Compound	Symmetry	Case	Method	Remark	Result
amorphous SiO2 with 4.1 OH/nm²	-	band of the antisymmetric deformation of CH3 bonded to Si (6 modes per cell) at the reacting site after the step O-H* + SiMe3Cl → O-SiMe3* + HCl, in-plane cell area of 1.5 nm²	r2SCAN+rVV10	such values missed their lab check in r2SCAN+rVV10; one small patch, and a learned potential made the glass; the product may have lower forms	harmonic freq. (intensity-weighted avg.) 1457 cm-1; harmonic frequency with H replaced by D 1051 cm-1
H/Si(100)-(2×1) at 1 ML coverage (one H on each dimerized Si)	-	band of the Si-H stretch of SiH bonded to three Si (2 modes per cell) at the reacting site after the step Si-H* + Si(nPr)Cl3 → Si-Si(nPr)Cl2* + HCl, in-plane cell area of 1.2 nm²	DFT (PBEsol)	the product may have lower forms	harmonic freq. (intensity-weighted avg.) 2109 cm-1
gaseous RuH2F	-	name: fluorodihydridoruthenium	ωB97X-D3(BJ)	a species has a lower, rearranged form	harmonic normal-mode frequency no. 1 of 6 counted from the lowest 514 cm-1; harmonic normal-mode frequency no. 2 of 6 counted from the lowest 578 cm-1; harmonic normal-mode frequency no. 3 of 6 counted from the lowest 672 cm-1; harmonic normal-mode frequency no. 4 of 6 counted from the lowest 767 cm-1; harmonic normal-mode frequency no. 5 of 6 counted from the lowest 2178 cm-1; harmonic normal-mode frequency no. 6 of 6 counted from the lowest 2238 cm-1
4H-SiC	-	Cl_C-H_i associate, 4H polytype, charge 0, Cs symmetry, local vibrational mode: the highest of 3, mainly a stretch of Si-H	DFT (r2SCAN)	-	harmonic vibrational wavenumber 2236 cm-1; harmonic wavenumber with deuterium substituted for the hydrogen atom of the defect 1601 cm-1
Ge(100)-(2×1), with one H on each dimer atom	-	loss peak (mostly the Ge-H stretch of GeH bonded to three Ge) in the infrared difference spectrum (after less before, reacting groups only, field normal to the surface, 20 cm-1 line width) of the step Ge-H* + SiMe3(NMe2) → Ge-NMe2* + SiHMe3, 1.3 nm² cell	r2SCAN+rVV10	the product may have lower forms	ω_harm 2057 cm-1
NH2/NH-terminated β-Si3N4(0001) (6.0 NH2 nm⁻², 6.0 NH nm⁻²)	-	band of the antisymmetric C-H stretch of CH3 bonded to O (5 modes per cell) at the reacting site after the step N-H* + Hf(OMe)4 → N-Hf(OMe)3* + MeOH, in-plane cell area of 1.5 nm²	r2SCAN+rVV10	such values missed their lab check in r2SCAN+rVV10; the product may have lower forms	harmonic freq. (intensity-weighted avg.) 2989 cm-1; fundamental frequency in the Morse oscillator model 2854 cm-1; harmonic frequency with H replaced by D 2215 cm-1
α-Al2O3(0001) (hydroxylated, bridging OH: 15.3 nm⁻²)	-	band of the umbrella of CH3 bonded to C (2 modes per cell) at the reacting site after the step O-H* + Hf(MeCp)2Me(OMe) → O-Hf(MeCp)2(OMe)* + CH4, in-plane cell area of 1.4 nm²	rev-vdW-DF2	such values missed their lab check in r2SCAN+rVV10; the product may have lower forms	harmonic freq. (intensity-weighted avg.) 1354 cm-1
hexagonal GaN	-	Li_Ga-Li_i associate, charge -1, Cs symmetry, local vibrational mode: the 8th highest of 9 found about its light atoms, in a phonon gap	DFT (r2SCAN)	its lab check passed, but had no case like this; further local modes may be missing	harmonic vibrational wavenumber 365 cm-1; harmonic wavenumber (⁶Li in place of ⁷Li at both of the defect's Li) 386 cm-1
hydroxylated monoclinic HfO2(001) (bridging OH density 7.6 nm⁻²)	-	band of the bend of OH bonded to two Hf (the 2nd highest in wavenumber of 3 such; one mode per cell) at the reacting site after the step O-H* + SiMe3(NMe2) → O-SiMe3* + HNMe2, in-plane cell area of 1.1 nm²	DFT (PBEsol)	such values missed their lab check in r2SCAN+rVV10; the product may have lower forms	ω_harm 1135 cm-1
wurtzite ZnO	P63mc, no. 186	point defect C_O, charge -1, Cs symmetry, local vibrational mode: the 3rd highest of 3	PBEsol at r2SCAN's lattice	its lab check passed, but had no case like this; may lie within the host's longitudinal optical band	harmonic vibrational wavenumber 576 cm-1
C	Fd-3m, no. 227	point defect H_i, charge +1, C1 but nearly C2 symmetry, local vibrational mode: the highest of 2, an asymmetric C-H-C stretch	PBEsol at r2SCAN's lattice	rough, as the stretch pulls hard on its neighbours	harmonic vibrational frequency (96-site supercell, single k-point) 2652 cm-1
clean Si0.5Ge0.5(001)-2×1	-	band of the bend of SiH bonded to two Ge and Si (2 modes per cell) at the reacting site after the step SiH2Cl2(g) → SiHCl2* + H* (at the two atoms of one dimer (bare Si and bare Si)), in-plane cell area of 2.5 nm²	DFT (PBEsol)	the product may have lower forms	harmonic freq. (intensity-weighted avg.) 574 cm-1
2H-MoS2	P63/mmc, no. 194	F_S-H_i associate, 2H polytype, at the measured lattice, charge 0, Cs symmetry, local vibrational mode: the 3rd highest of 3, a bend or wag of H across its bonds to Mo and F	DFT (r2SCAN)	-	harmonic vibrational wavenumber 663 cm-1; harmonic wavenumber with deuterium substituted for the hydrogen atom of the defect 503 cm-1
gaseous GeCl2I⁺	-	singlet, cation of: dichloroiodogermyl radical	ωB97X-D3(BJ)	-	harmonic normal-mode frequency no. 1 of 6 counted from the lowest 104 cm-1; harmonic normal-mode frequency no. 2 of 6 counted from the lowest 135 cm-1; harmonic normal-mode frequency no. 3 of 6 counted from the lowest 139 cm-1; harmonic normal-mode frequency no. 4 of 6 counted from the lowest 293 cm-1; harmonic normal-mode frequency no. 5 of 6 counted from the lowest 505 cm-1; harmonic normal-mode frequency no. 6 of 6 counted from the lowest 544 cm-1
anatase TiO2	I41/amd	Al on Ti's site next to interstitial H, charge 0, C1 symmetry, local vibrational mode: the highest of 2, mainly a stretch of O-H	RPBE at r2SCAN's lattice	-	harmonic vibrational wavenumber 3521 cm-1
HfZrO4	Pc, no. 7	Y_Hf-H_i associate, polar orthorhombic phase, Hf and Zr in alternate (001) planes, charge -2, C1 symmetry, local vibrational mode: the 3rd highest of 3	HSE06 at r2SCAN's lattice	-	harmonic vibrational wavenumber 1119 cm-1